DFT results

- AgGaSn2O6 (space group R3), neutral Sn interstitial, 40-atom cell: DFT-PBE largest shift of a host atom 1.800 Å
- Cd1 Ge1 Se3 (space group R3m, No. 160), 2D sheet, layer count 1: DFT-PBE computed band gap 0.00 eV
- CsCl-type CsI (110) (space group Pm-3m, No. 221), 9.6 Å thick film: DFT-PBEsol ionization potential 4.92 eV [experiment: CsI (Pm-3m): ionisation energy 6.4 eV (photoemission threshold)]
- ordered Zr0.5Ti0.5O2 (100) (space group P21, No. 4), 9.9 Å thick film: DFT-PBE mean distance to the nearest neighbour 1.950 Å, distance between the film's outermost nuclei 9.206 Å, shortest distance between two atoms 1.792 Å
- Ge1 O12 Si4 Zr1 (space group C222, No. 21): DFT-r2SCAN mean electron effective mass 0.60 electron masses
- CaCdGeP2 (space group P63mc), (11-20) surface, 5.9 Å film: DFT-r2SCAN ionization potential 4.80 eV
- Al3 As2 P1 (space group P3m1, No. 156), Te atom occupying a P lattice site (TeP), +1.2% biaxial strain in the (0001) plane (cubic {111}), 1 in 4 substituted: DFT-PBEsol (remark: doubtful) net spin moment of the cell 0.109 μB, largest spin moment on one atom 0.002 μB
- HfSeS (space group C2/m): PBE+D3(BJ) computed band gap 0.56 eV
- Al5 As3 P1 Sb1 (space group P1, No. 1), neutral Al self-interstitial (Al_i), simulation box of 30 atoms: DFT-PBEsol computed widest gap near the Fermi level 0.273 eV, computed gap between filled and empty levels 0.000 eV
- 2H-WSe2, neutral W vacancy defect (VW), simulation box of 24 atoms: PBE+D3(BJ) (remark: doubtful: the moment doesn't fit the electron count, so bands are partly filled on this k-mesh) computed gap between filled and empty levels 0.000 eV
- ordered W0.5Mo0.5Se2 (space group Pmma, No. 51), 2D sheet, 3-layer stack: PBE+D3(BJ) ionization potential 4.91 eV
- Mo1 Re1 S3 Se1 (space group Pm, No. 6), Cl atom occupying a S lattice site (ClS) (site 3 of 6), x_Cl = 8.33%: PBE+D3(BJ) mean distance from the doped site to its 3 nearest neighbours 2.680 Å
- C2 Ta1 V1 (space group P4/mmm, No. 123), neutral vanadium on the Ta site, 32-atom cell, μ_i = μ_i(pure element): MACE-MPA-0 (machine-learned potential) formation energy 0.75 eV
- NiAs-type NiBi (10-10) (space group P63/mmc, No. 194), 3.6 Å thick film: DFT-PBE surface energy 0.59 J/m²
- Hf3C2N (space group I4/mmm), (001) surface, 20.6 Å film: PET-MAD-S 1.6 (machine-learned potential) surface energy 1.93 J/m²
- ZrSn2PtSe8 (space group P2/m): DFT-PBEsol computed band gap 0.18 eV
- Zn2SSe (space group R3m), (11-20) surface, 7.9 Å film: DFT-HSE06 electron affinity 3.39 eV
- ferroelectric LiTaO3 (11-20) (space group R3c, No. 161), 5.1 Å thick film: r2SCAN+D3(BJ) ionization potential 6.60 eV
- Hf3ZrO8 (space group Pmm2), Bi substituting for Hf (site 1 of 2), 1 in 6: DFT-r2SCAN net spin moment of the cell 1 μB, largest spin moment on one atom 0.136 μB
- ZrCuSiP (space group P4/nmm), (100) surface, 5.3 Å film: DFT-PBEsol work function 4.69 eV
- Ge1 Mg2 O12 Sn3 Zn2 (space group R3, No. 146): rigid-ion Morse (force field) volume 11.0 Å³ per atom
- Cu1 Zr2, (001)-oriented slab, thickness of about 11 Å, with substitution of the outermost Zr by Ti: DFT-PBEsol net magnetic moment 0.53 μB per atom
- Cu1 Hf2 Li1 Se5 (space group Cmcm, No. 63), 2D sheet, 2-layer stack: DFT (LDA) electron affinity 4.56 eV
- TiMoS4 (space group P-6m2), I substituting for S (next to 3 Mo), 1 in 16: DFT (LDA) (remark: doubtful: it includes the strain energy of another functional's geometry) substitution energy 0.97 eV